Calculated properties

monoclinic SrRh2As2 (001) (space group P21/c), film thickness 12.6 Å
functional: DFT (r2SCAN)
surface energy: 0.88 J/m²

rhombohedral AuCoO2 (11-20) (space group R-3m), film thickness 7.2 Å
functional: HISS
remark: doubtful: it includes the strain energy of another functional's geometry
surface energy: 1.24 J/m²

monoclinic Au5Ga2Ge2 (110) (space group C2/m), film thickness 10.5 Å
functional: r²SCAN+SOC
remark: doubtful: it includes the strain energy of another functional's geometry
surface energy: 0.62 J/m²

monoclinic Rb2TcCl2I4 (110) (space group C2/m), film thickness 18.3 Å
functional: r²SCAN+SOC
remark: doubtful: it includes the strain energy of another functional's geometry
surface energy: 0.07 J/m²

tetragonal WRu3 (100) (space group I4/mmm), film thickness 5.7 Å
functional: MACE-MPA-0 (machine-learned potential)
surface energy: 3.08 J/m²

Sr2CeIrO6 (space group P21/c), (010) surface, 8.8 Å film
functional: DFT (r2SCAN)
surface energy: 1.22 J/m²

orthorhombic Zr2AlSi2 (100) (space group Immm), film thickness 7.7 Å
functional: PET-OMAD-S (machine-learned potential)
surface energy: 1.81 J/m²

orthorhombic CaBiO2I (110) (space group Cmcm), film thickness 5.2 Å
functional: SevenNet-l3i5 (machine-learned potential)
surface energy: 0.51 J/m²

rhombohedral Sc2ZrN2 (11-20) (space group R-3m), film thickness 6.4 Å
functional: HSEsol
remark: doubtful: it includes the strain energy of another functional's geometry
surface energy: 2.28 J/m²

monoclinic Ca2CrNbO6 (010) (space group P21/c), film thickness 8.2 Å
functional: r²SCAN+rVV10
remark: not the ground state; doubtful: it includes the strain energy of another functional's geometry
surface energy: 1.75 J/m²

tetragonal Zr2Ag3 (110) (space group I4/mmm), film thickness 4.7 Å
functional: HSE03
remark: doubtful: it includes the strain energy of another functional's geometry
surface energy: 1.37 J/m²

rhombohedral Ru2PtNi (11-20) (space group R3m), film thickness 5.3 Å
functional: DFT (PBEsol)
surface energy: 2.81 J/m²